Task: estimate the LAK result for rhombohedral SrMgAuAg (space group R3m).
Answer: mean atomic volume 26.6 Å^3/atom

Q: What does r2SCAN give for trigonal TaV2SiC4 (space group P3m1) (+2% equibiaxial strain in (10-10)) (remark: without LO-TO splitting)?
A: The top zone-centre optical mode is 723 cm-1.

Q: What does Stillinger-Weber (force field) give for trigonal Cd2HgZn3Se6 (space group P3m1)?
A: The elastic modulus C44 is 21.62 GPa, the Poisson's ratio νH in the Hill approximation is 0.302, the isotropic aggregate VP is 3.993 km s⁻¹, the polycrystalline transverse sound velocity is 2.125 km s⁻¹ and the elastic-constant Debye temperature TD is 241.3 K.

Task: estimate the MACE-MPA-0 (machine-learned potential) result for monoclinic Ni8SnGe (space group C2/m) (cell parameters taken from Pd8SnGe).
Answer: lowest zone-center optical phonon frequency (negative if imaginary) 35.70 cm-1

Q: What does rVV10 give for Bi3SbO4F4 (space group Cm) (remark: doubtful)?
A: The direction-averaged hole mass mh (harmonic mean) is 6.952 m_e.

Q: What does PET-OMAD-S (machine-learned potential) give for Sc5YN6 (space group P2/m)?
A: The ΔEf is -2.03 eV atom⁻¹.

Task: estimate the r2SCAN result for orthorhombic Al3N2P (space group Imm2) (-0.8% equibiaxial strain in (001)).
Answer: a 3.296 Å, unit-cell edge length b 9.998 Å, c 4.723 Å, mass per unit volume 2.985 g/cc, mean nearest-neighbour distance 1.969 Å and shortest center-to-vertex distance in the Al coordination polyhedron 1.906 Å

Task: estimate the PBE0 result for monoclinic Ga3AlP4 (space group Cm).
Answer: calculated electronic band gap 2.06 eV

Task: estimate the PET-OMAD-S (machine-learned potential) result for trigonal Zn2STe (space group P3m1) (remark: without LO-TO splitting).
Answer: top zone-centre optical mode 295 cm-1

Task: estimate the r2SCAN result for NaCl-type ZrS (remark: without LO-TO splitting).
Answer: top zone-centre optical mode 242 cm-1

Q: What does Tersoff (force field) give for 21R-SiC (+2.4% strain applied along the [1-100] axis)?
A: The strain energy is 8.198 meV atom⁻¹ and the uniaxial tensile stress (negative in compression) is 10.54 GPa.

Q: What does PBEsol+D3 give for tetragonal Na2HgO2 (space group I4/mmm) (-1% strain applied along the [100] axis)?
A: The strain energy is 0.337 meV atom⁻¹ and the uniaxial tensile stress (negative in compression) is -0.750 GPa.

Task: estimate the B1WC result for Rb2Mg2AsSb (space group P4mm).
Answer: calculated minimum direct band gap 1.773 eV

Q: What does GW (G0W0 from PBEsol) give for rhombohedral Zn5S2SeTe2 (space group R3m) (+1.5% strain applied along the [1-100] axis)?
A: The calculated electronic band gap is 1.15 eV.

Q: What does MEAM (force field) give for tetragonal FeCoNi2 (space group P4/mmm) (remark: without LO-TO splitting)?
A: The top zone-centre optical mode is 300 cm-1.

Task: estimate the optB86b-vdW result for rhombohedral Hf2ZnN (space group R-3m) (+2.4% equibiaxial strain in (0001)).
Answer: density of states N(E) averaged over approximately EF ± 0.2 eV 0.394 states/eV per atom, mean Fermi velocity ⟨vF⟩ 4.475 10⁵ m/s, strain energy 14.70 meV atom⁻¹ and average of the two in-plane principal stresses (tension taken as positive) 6.476 GPa

Q: What does LMBJ give for tetragonal In5PSb4 (space group I-4)?
A: The calculated electronic band gap is 0.44 eV.

Q: What does PBEsol give for CaFeCoP2 (space group I-4m2) (remark: without LO-TO splitting)?
A: The top zone-centre optical mode is 405 cm-1.

Q: What does TM give for hexagonal TlCoCl3 (space group P63/mmc) (-1.6% equibiaxial strain in (10-10))?
A: The density of states N(E) averaged over approximately EF ± 0.2 eV is 0.344 states/eV per atom, the DOS spin polarization near EF is -4.42 % and the maximum local spin moment is 2.451 μ_B.

Q: What does HSE06 give for rhombohedral YTiP2 (space group R-3m)?
A: The calculated electronic band gap is 0.00 eV.

Q: What does optB88-vdW give for tetragonal Rh2Cu3 (space group I4/mmm) (remark: doubtful)?
A: The net magnetic moment μ is 0.14 Bohr magnetons per atom.

Q: What does LDA give for monoclinic C2HgN2Se2 (space group P21/c)?
A: The calculated minimum direct band gap is 2.164 eV.

Q: What does r2SCAN give for cubic BaY3Pd (space group Pm-3m)?
A: The mean atomic volume is 35.4 Å^3/atom.

Q: What does r2SCAN give for cubic Ba4O3F (space group Pm-3m)?
A: The calculated electronic band gap is 0.00 eV.

Q: What does AM05 give for tetragonal Ti2Ru3IrAl2 (space group I-4m2)?
A: The ΔEf is -0.84 eV atom⁻¹.

Task: estimate the PBE0 result for orthorhombic Ag2GeTe3 (space group Cmc21).
Answer: mean atomic volume 31.5 Å^3/atom

Q: What does r2SCAN give for monoclinic Ge6S2SeTe3 (space group C2/m)?
A: The mass per unit volume is 5.675 g/cc, the mean nearest-neighbour distance is 2.800 Å, the a is 7.029 Å, the unit-cell edge length b is 12.17 Å, the c is 6.984 Å and the lattice angle β of the conventional cell is 109.6 deg.

Task: estimate the PBEsol result for CePdBi (space group P63/mmc).
Answer: net magnetic moment μ 0.33 Bohr magnetons per atom

Task: estimate the r2SCAN result for trigonal Si3C (space group P3m1).
Answer: mean atomic volume 14.7 Å^3/atom

Task: estimate the HSE06 result for monoclinic In4Sb3P (space group Cm) (+2% strain applied along the [001] axis).
Answer: strain energy 2.610 meV atom⁻¹ and uniaxial tensile stress (negative in compression) 1.267 GPa

Q: What does HSE06 give for cubic Mo3W (space group Pm-3n) (cell parameters taken from Ta3W) (remark: doubtful)?
A: The density of states N(E) averaged over approximately EF ± 0.2 eV is 0.379 states/eV per atom.

Task: estimate the PET-OMAD-S (machine-learned potential) result for hexagonal diamond Si (space group P63/mmc) (+2% equibiaxial strain in (11-20)).
Answer: lowest zone-center optical phonon frequency (negative if imaginary) 99.93 cm-1